DFT results

At the r2SCAN+rVV10 level, the reaction RuCpEt(CO)2 → C9H9O2Ru* + H* (by C-H scission; RuCpEt(CO)2 = dicarbonyl(cyclopentadienyl)(ethyl)ruthenium) at a full inhibitor layer of acetylacetone (enol) (bound by Hacac → C5H7O2* + ½ H2; 2.5 per nm²), less one molecule per cell, on Ru (0001), bare (1.57 nm² supercell) shows a QTAIM charge of the reacting Ru atom at the transition state of 0.07 e, a QTAIM charge of the reacting C atom at the transition state of -0.26 e and a QTAIM charge of the reacting H atom at the transition state of 0.02 e.